Calculated properties

When Mg on In's site next to interstitial H in zinc-blende InP (space group F-43m) (charge 0, C3v symmetry, local vibrational mode: the highest of 8, mainly a stretch of P-H) is calculated with r2SCAN (remark: the cell may be too small), the harmonic frequency shift on replacing the defect's hydrogen with deuterium is -700.1 cm⁻¹ and the H/D wavenumber ratio in the harmonic approximation on deuteration of the defect is 1.395. We ran r2SCAN on the P-As pair (PSi–AsSi) in 4H-CSi (4H polytype, charge 0, Cs symmetry, local vibrational mode: the highest of 2, mainly a stretch of C-P) (remark: the structure may be metastable in r2SCAN) and found that its ¹²C→¹³C isotope shift of the harmonic frequency for one C atom 1.68 Å from the defect's P is -32.8 cm⁻¹. We ran r2SCAN on the vacancy-B pair (VSi–BSi) in zincblende GeSi (an ordered alloy, charge 0, Cs symmetry, local vibrational mode: the highest of 3) (remark: the cell may be too small; may depend on the cell's size and k-points) and found that its isotopic shift Δν in the harmonic approximation (¹⁰B relative to ¹¹B at the B atom of the defect) is 25.6 cm⁻¹. When the H-vacancy pair (H_{i}–V_{Al}) in w-AlN (charge -1, C1 but nearly Cs symmetry, local vibrational mode: the highest of 3, mainly a stretch of N-H) is calculated with r2SCAN, the harmonic frequency shift on replacing the defect's hydrogen with deuterium is -883.1 cm⁻¹, the H/D wavenumber ratio in the harmonic approximation on deuteration of the defect is 1.370 and the Δω_harm (¹⁴N → ¹⁵N at an N site 1.03 Å from the defect H) is -7.0 cm⁻¹. When the Be-Mn pair (Be_{i}–Mn_{Ga}) in wurtzite GaN (space group P6_3mc, hexagonal) (charge +2, Cs symmetry, local vibrational mode: the highest of 7) is calculated with r2SCAN, the Δω_harm (¹⁴N → ¹⁵N at an N site 1.64 Å from the defect Be) is -4.7 cm⁻¹. When interstitial H next to interstitial H in α-SnO (space group P4/nmm) (charge +2, C1 symmetry, local vibrational mode: the 5th highest of 6, a bend or wag of H across its bond to O) is calculated with r2SCAN (remark: the structure may be metastable in r2SCAN), the isotope shift of the harmonic frequency on replacing both H atoms of the defect with D is -217.6 cm⁻¹, the H/D wavenumber ratio in the harmonic approximation on deuteration of both of the defect's hydrogen atoms is 1.353 and the ¹⁶O → ¹⁸O isotope shift of the harmonic frequency for an O atom 0.99 Å from the defect H atom is -2.3 cm⁻¹. When the N-Ga pair (NO–GaSn) in tetragonal rutile O2Sn (charge +4, C1 symmetry, local vibrational mode: the highest of 4 found about its light atoms) is calculated with r2SCAN (remark: its lab check passed, but had no case like this), the Δω_harm (¹⁴N → ¹⁵N at the defect N) is -21.6 cm⁻¹ and the ¹⁶O → ¹⁸O isotope shift of the harmonic frequency for an O atom 1.26 Å from the defect N atom is -21.8 cm⁻¹. When the C-Bi pair (CGe–BiGe) in Ge-I (at the measured lattice, charge -1, C3v symmetry, local vibrational mode: the highest of 2, 2-fold degenerate) is calculated with r2SCAN (remark: the structure may be metastable in r2SCAN; may depend on the cell's size and k-points), the harmonic isotope shift ν(¹³C) − ν(¹²C) for substitution of the defect C atom is -21.3 cm⁻¹. When the Si-Ga pair (SiIn–GaIn) in cubic In2O3 (charge +1, C1 symmetry, local vibrational mode: the 4th highest of 4 found about its light atoms) is calculated with r2SCAN (remark: its lab check passed, but had no case like this), the Δω_harm (²⁸Si→³⁰Si at defect Si) is -4.3 cm⁻¹. We ran r2SCAN on the O-O pair (O_{i}–O_{i}) in A-type La2O3 (charge -2, at a 6-fold site of O, C1 symmetry, local vibrational mode: the 3rd highest of 6) (remark: its lab check passed, but had no case like this; may lie within the host's longitudinal optical band) and found that its Δω_harm (¹⁶O → ¹⁸O at both defect O atoms) is -3.8 cm⁻¹. We ran r2SCAN on the Y-P pair (YGe–PGe) in alpha-quartz GeO2 (charge 0, C1 symmetry, local vibrational mode: the 2nd highest of 9, mainly a stretch of O-P) (remark: its lab check passed, but had no case like this) and found that its ¹⁶O → ¹⁸O isotope shift of the harmonic frequency for an O atom 1.54 Å from the defect P atom is -36.3 cm⁻¹. When the Y-Si pair (YZr–SiZr) in baddeleyite (O2Zr) (charge -1, C1 symmetry, local vibrational mode: the 3rd highest of 3, mainly a stretch of O-Si) is calculated with r2SCAN (remark: its lab check passed, but had no case like this; may lie within the host's longitudinal optical band), the Δω_harm (²⁸Si→³⁰Si at defect Si) is -6.1 cm⁻¹ and the ¹⁶O → ¹⁸O isotope shift of the harmonic frequency for an O atom 1.66 Å from the defect Si atom is -29.2 cm⁻¹. We ran r2SCAN on the Ga-C pair (GaAl–CO) in sapphire (Al2O3) (charge 0, C1 symmetry, local vibrational mode: the only one) (remark: its lab check passed, but had no case like this; may lie within the host's longitudinal optical band) and found that its harmonic isotope shift ν(¹³C) − ν(¹²C) for substitution of the defect C atom is -25.5 cm⁻¹. We ran r2SCAN on Si on As's site next to a vacancy of As in zinc-blende GaAs (space group F-43m) (charge 0, C1 symmetry, local vibrational mode: the 2nd highest of 3) and found that its Δω_harm (²⁸Si→³⁰Si at defect Si) is -10.8 cm⁻¹. When O on Sb's site in zinc-blende GaSb (space group F-43m) (charge +1, C3v symmetry, local vibrational mode: the highest of 3, 2-fold degenerate) is calculated with r2SCAN, the harmonic ¹⁶O → ¹⁸O isotope shift for the defect O atom is -19.6 cm⁻¹. When the Si-Si pair (SiHf–SiHf) in hafnon (HfO4Si) (charge +3, C1 symmetry, local vibrational mode: the highest of 4 found about its light atoms, in a phonon gap) is calculated with r2SCAN (remark: its lab check passed, but had no case like this; further local modes may be missing), the vibrational isotope shift Δν in the harmonic approximation with both Si atoms of the complex changed from ²⁸Si to ³⁰Si is -4.6 cm⁻¹. When the H-S pair (H_{i}–S_{As}) in CuAu-I ordered As2GaIn (In and Ga in alternate (001) planes (the real alloy is mostly random), charge 0, Cs symmetry, local vibrational mode: the highest of 5, mainly a stretch of Ga-H) is calculated with r2SCAN, the harmonic frequency shift on replacing the defect's hydrogen with deuterium is -491.1 cm⁻¹ and the H/D wavenumber ratio in the harmonic approximation on deuteration of the defect is 1.406. We ran r2SCAN on the O-H pair (O_{i}–H_{i}) in ferroelectric orthorhombic HfO2 (charge -1, at a 3-fold site of O, C1 symmetry, local vibrational mode: the 2nd highest of 3, a bend or wag of H across its bond to O) and found that its harmonic ¹⁶O → ¹⁸O isotope shift for the defect O atom is -2.8 cm⁻¹. When the O-N pair (OP–NP) in zincblende GaP (space group F-43m, cubic) (charge +1, Cs symmetry, local vibrational mode: the 2nd highest of 6) is calculated with r2SCAN, the Δω_harm (¹⁴N → ¹⁵N at the defect N) is -13.9 cm⁻¹. We ran r2SCAN on the H-B pair (H_{i}–B_{Be}) in wurtzite BeO (space group P6_3mc, hexagonal) (charge -4, C1 symmetry, local vibrational mode: the highest of 2, mainly a stretch of B-H) (remark: the structure may be metastable in r2SCAN) and found that its harmonic frequency shift on replacing the defect's hydrogen with deuterium is -769.3 cm⁻¹, its H/D wavenumber ratio in the harmonic approximation on deuteration of the defect is 1.363 and its isotopic shift Δν in the harmonic approximation (¹⁰B relative to ¹¹B at the B atom of the defect) is 10.0 cm⁻¹. When the Sr-N pair (SrHf–NO) in HfZrO4 (hafnium zirconium oxide) (space group Pc, monoclinic) (polar orthorhombic phase, Hf and Zr in alternate (001) planes, charge -1, at a 4-fold site of O, C1 symmetry, local vibrational mode: the only one, mainly a stretch of O-N) is calculated with r2SCAN (remark: its lab check passed, but had no case like this; may lie within the host's longitudinal optical band), the Δω_harm (¹⁴N → ¹⁵N at the defect N) is -11.1 cm⁻¹.